First-principles data

## CdClI, Br substituting for Cl in a sheet, 1 in 12
PBEsol results
substitutional energy: 0.22 eV

## Ni2Fe2Mn (space group R-3m, #166), Ga(Fe), on 1 of 14 sublattice sites
r2SCAN results
substitutional energy: -0.58 eV